| crystal | symmetry | case | theory | remark | work function [eV] |
|---|---|---|---|---|---|
| Au<sub>5</sub>Cu | - | (100) slab, ca. 10 Å thick, outermost gold exchanged for palladium | BEEF-vdW | - | 5.16 |
| FeNi<sub>4</sub>Al (100) | C2/m | thickness t = 7.6 Å | HSE | doubtful | 3.95 |